- short-circuited CoAl(110)/wurtzite AlN(0001)/CoAl(110) capacitor, 8 cation planes thick, CsCl-type CoAl strained to fit the film, abrupt single-domain model, polarized from bottom to top, with one N vacancy in the outermost layer at the top interface, one per 42 Å², neutral cell, planes counted from the interface that the polarization points away from: r2SCAN+rVV10 (remark: not checked against measurements) mean cation Bader charge in cation plane 7 2.26 e, mean cation Bader charge in cation plane 8 2.03 e
- a shorted capacitor of wurtzite Zn0.67Mg0.33O (0001) between N-ended HfN(111) electrodes, 8 cation planes thick, ordered alloy with zigzag chains of the rarer cation, rock-salt HfN strained to fit the film, abrupt single-domain model, planes counted from the interface that the polarization points away from: r2SCAN+rVV10 (remark: not checked against measurements; an electrode reconstructed) mean cation Bader charge in cation plane 7 1.41 e, mean cation Bader charge in cation plane 8 1.40 e
- RuO2/AlN/RuO2 stack in short circuit ((0001)-oriented wurtzite film, O-terminated (101) electrodes), 8 cation planes thick, rutile RuO2 strained to fit the film, single domain, polarized from bottom to top, with one N vacancy in the outermost layer at the bottom interface, one per 50 Å², neutral cell, planes counted from the interface that the polarization points away from: r2SCAN+rVV10 (remark: not checked against measurements; an electrode reconstructed; the defect may be spread over several sites) mean cation Bader charge in cation plane 7 2.40 e, mean cation Bader charge in cation plane 8 2.38 e
- TiN/Al0.67Sc0.33N/TiN stack in short circuit ((0001)-oriented wurtzite film, Ti-terminated (111) electrodes), 8 cation planes thick, ordered alloy with zigzag chains of the rarer cation, rock-salt TiN strained to fit the film, abrupt single-domain model, with Ru in place of the metal of the electrode's first plane at its top interface, polarized toward the top interface, planes counted from the interface that the polarization points away from: r2SCAN+rVV10 (remark: not checked against measurements; the electrode is strained by up to 5.6%) mean cation Bader charge in cation plane 7 2.23 e, mean cation Bader charge in cation plane 8 2.13 e
- a shorted capacitor of polar (Pca21) HfO2 (001) between Mo(110) electrodes, 8 cation planes thick, bcc Mo strained to fit the film, abrupt single-domain model, polarization counted from cubic fluorite, with 1/2 H added for each outermost cation at its top interface, polarized toward the top interface, planes counted from the interface that the polarization points away from: r2SCAN+rVV10 (remark: not checked against measurements) mean cation Bader charge in cation plane 7 2.65 e, mean cation Bader charge in cation plane 8 2.36 e
- a shorted capacitor of wurtzite Ga0.67Sc0.33N (0001) between Si-ended NiSi2(111) electrodes, 8 cation planes thick, ordered alloy with zigzag chains of the rarer cation, fluorite-type NiSi2 strained to fit the film, abrupt single-domain model, planes counted from the interface that the polarization points away from: r2SCAN+rVV10 (remark: not checked against measurements) mean cation Bader charge in cation plane 7 1.69 e, mean cation Bader charge in cation plane 8 1.50 e
- NbN/Al0.86B0.14N/NbN stack in short circuit ((0001)-oriented wurtzite film, N-terminated (111) electrodes), 8-cation-plane film, zigzag-chain ordered alloy, rock-salt NbN electrodes strained in-plane to match the film, single domain, plane 1 at the interface that P points away from: r2SCAN+rVV10 (remark: not checked against measurements; an electrode reconstructed; an interface reacted) mean cation Bader charge in cation plane 7 2.36 e, mean cation Bader charge in cation plane 8 2.37 e
- short-circuited TiN(111)/Pca2_1-Hf0.5Zr0.5O2(001)/TiN(111) heterostructure with each electrode terminated by its N plane, 8 cation planes thick, ordered alloy, rock-salt TiN strained to fit the film, abrupt single-domain model, polarization counted from cubic fluorite, with 1/2 O added and 1/2 H added for each outermost cation at its top interface, polarized toward the top interface, planes counted from the interface that the polarization points away from: r2SCAN+rVV10 (remark: not checked against measurements; an electrode reconstructed) mean cation Bader charge in cation plane 7 2.67 e, mean cation Bader charge in cation plane 8 2.63 e
- wurtzite-phase Al0.67Sc0.33N(0001) layer between two platinum (111) contacts held at the same potential, 8 cation planes thick, ordered alloy with zigzag chains of the rarer cation, fcc Pt strained to fit the film, abrupt single-domain model, polarized from bottom to top, with one added H atom in the layer of cation plane 7 from the bottom, one per 55 Å², neutral cell, planes counted from the interface that the polarization points away from: r2SCAN+rVV10 (remark: not checked against measurements) mean cation Bader charge in cation plane 7 2.23 e, mean cation Bader charge in cation plane 8 2.18 e
- TiC(110)/FE-Hf0.5Zr0.5O2(001) (Pca2_1)/TiC(110) junction at zero bias (short circuit), 8 cation planes thick, ordered alloy, rock-salt TiC strained to fit the film, single domain, polarization counted from cubic fluorite, planes counted from the interface that the polarization points away from: r2SCAN+rVV10 (remark: not checked against measurements; an electrode reconstructed; an interface reacted) mean cation Bader charge in cation plane 7 2.64 e, mean cation Bader charge in cation plane 8 2.40 e
- TiC/ZnO/TiC stack in short circuit ((0001)-oriented wurtzite film, Ti-terminated (111) electrodes), 8 cation planes thick, rock-salt TiC strained to fit the film, single domain, planes counted from the interface that the polarization points away from: r2SCAN+rVV10 (remark: not checked against measurements; the electrode is strained by up to 5.7%; an interface reacted) mean cation Bader charge in cation plane 7 0.88 e, mean cation Bader charge in cation plane 8 0.37 e
- HfN/Al0.75Y0.25N/HfN stack in short circuit ((0001)-oriented wurtzite film, Hf-terminated (111) electrodes), t = 8 cation layers, ordered zigzag chains of minority cations, HfN (B1) strained to film, monodomain, abrupt interfaces, layers numbered along +P: r2SCAN+rVV10 (remark: not checked against measurements) mean cation Bader charge in cation plane 7 2.28 e, mean cation Bader charge in cation plane 8 1.55 e